Simulation summary

DFT (r2SCAN) gives PdNb₅TiTa (Immm, orthorhombic) (+2.4% [100] uniaxial strain) a maximum first-shell Pd–neighbour separation r_max of 2.829 angstrom and a mean transverse strain ε_trans of -0.915 %.

rMS-RPBEl gives CuSb (P21/m) (at 2 GPa) a density of states within about 0.2 eV of the Fermi energy of 0.397 states/eV per atom and an avg. Fermi velocity v_F of 9.889 10⁵ m/s.

GW (G₀W₀@HSE06) gives TiZrHf₂O₈ (C2/m, monoclinic) ((001)-plane biaxial strain: +1.5%, cell clamped out of plane) a computed minimum direct band gap of 4.548 eV.

r2SCAN+SOC gives Hf₃Y₂N₄ (P3̄m1, trigonal) (at the lattice parameters of Sc₂Hf₃N₄) a computed VBM–CBM gap of 0.00 eV.

HSE12s predicts that SbN9 (R-3) (at 1 GPa) has an absorption edge at α = 10 μm⁻¹ of 4.532 eV, a R at 589 nm of 14.44 %, a RI at 589 nm of 2.226, an imaginary refractive index (589 nm) of 0.000, a RI at 193 nm of 2.082 and an imaginary refractive index (193 nm) of 1.248.

RPA@r2SCAN gives Zn₂SrO₃ (Immm, orthorhombic) an E_f of -2.14 eV/atom.

r2SCAN0 gives CrSeSO₈ (Cm, monoclinic) a total magnetic moment per atom of 0.18 μB/atom.

hybrid DFT (HSE06) gives SnSr₂P₂ (Immm, orthorhombic) a computed VBM–CBM gap of 0.00 eV.

DFT (LDA) gives Ag₆SrAs₂ (P4/mmm, tetragonal) (under an applied pressure of 3 GPa) a computed VBM–CBM gap of 0.00 eV.

WC predicts that CuAuMn₂N (P4/mmm, tetragonal) has a total magnetic moment per atom of 0.00 μB/atom.

DFT (PBEsol) gives WVGe (P4/nmm, tetragonal) a computed VBM–CBM gap of 0.00 eV.

DFT (r2SCAN) predicts that V₃BaO₈ (C2/m, monoclinic) ((001) plane strained biaxially by -1%) has a density of states within about 0.4 eV of the Fermi energy of 0.142 states/eV per atom, a spin polarization near E_F of 97.71 %, a highest spin magnetic moment among all atomic sites of 0.895 μB, an energy relative to the unstrained structure of 1.308 meV per atom and an average in-plane stress (tensile positive) of -1.187 GPa.

hybrid DFT (HSE06) predicts that Zr₄N₂O₅ (I4cm, tetragonal) ((110) plane strained biaxially by -2%) has a computed minimum direct band gap of 3.713 eV.

DFT (PBEsol) predicts that ZrMnGe (P-62m) has an atomic volume of 16.0 Å³/atom.

DFT (LDA) gives NiTa₂ (I4/mmm, tetragonal) a density of states within about 0.2 eV of the Fermi energy of 0.966 states/eV per atom and an avg. Fermi velocity v_F of 3.801 10⁵ m/s.

DFT (PBEsol) gives Mg₂Li₉GeO₃ (P3̄m1, trigonal) an atomic volume of 13.6 Å³/atom.

DFT (PBEsol) gives RbGeBiI₆ (P312, trigonal) (remark: doubtful) a hole conductivity effective mass (directional harmonic mean) of 6.547 mₑ.

DFT (LDA) predicts that PtCe (Cmcm, orthorhombic) has a total magnetic moment per atom of 0.18 μB/atom.

MACE-MPA-0 (machine-learned potential) gives cubic Laves phase Cr₂Zr a lowest zone-centre optic mode frequency (negative when imaginary) of 177.4 cm^-1.

DFT (LDA) predicts that SiH8 (I-4m2) (at 2 GPa) has an atomic volume of 7.1 Å³/atom.

hybrid DFT (HSE06) predicts that Mn6Fe3Co2Ni (Cc) has a density of states within about 0.4 eV of the Fermi energy of 0.805 states/eV per atom.

hybrid DFT (HSE06) gives SbAuF₆ (R3̄, rhombohedral) a computed minimum direct band gap of 1.897 eV.

DFT (r2SCAN) gives SnHfS₂Te₂ (Imma, orthorhombic) ((001) plane strained biaxially by -2.4%) a maximum first-shell Te–neighbour separation r_max of 2.944 angstrom and a perpendicular strain ε_⊥ along the (001) normal of 2.429 %.

TM predicts that Ni₇Pt (Cmmm, orthorhombic) ((001) plane strained biaxially by +2.4%) has a density of states within about 0.2 eV of the Fermi energy of 1.388 states/eV per atom, a spin polarization near E_F of -77.50 % and a highest spin magnetic moment among all atomic sites of 0.717 μB.

PET-OMat-S (machine-learned potential) gives Pd₂PtLi (P4/mmm, tetragonal) (at the lattice parameters of MgPtPd₂) a bulk modulus K of 97 GPa.

DFT (LDA) gives Mo2SnSe6 (Cm) (-2.4% biaxial strain in the (001) plane) a density of states within about 0.2 eV of the Fermi energy of 0.325 states/eV per atom.

DFT (PBEsol) predicts that BaZnGeS4 (P21/m) has an E_f of -0.97 eV/atom.

DFT (PBEsol) gives Si3Ta2C2N3 (R3m) (at 16 GPa) an atomic volume of 8.6 Å³/atom.

r2SCAN+SOC gives Y₆Mg₂N (Fm3̄m, cubic) ((001) plane strained biaxially by -2.4%) an atomic volume of 26.1 Å³/atom.

MS2 gives SrCuSeF (P4/nmm) (+0.75% biaxial strain in the (001) plane) an absorption edge at α = 10 μm⁻¹ of 2.768 eV, a R at 589 nm of 21.91 %, a RI at 589 nm of 2.750, an imaginary refractive index (589 nm) of 0.152, a RI at 193 nm of 2.447 and an imaginary refractive index (193 nm) of 1.946.

MACE-MPA-0 (machine-learned potential) gives Cu₃AgSr₄ (Pmm2, orthorhombic) a bulk modulus K of 26 GPa.

DFT (LDA) gives TlGeP (P3m1, trigonal) an E_f of 0.13 eV/atom.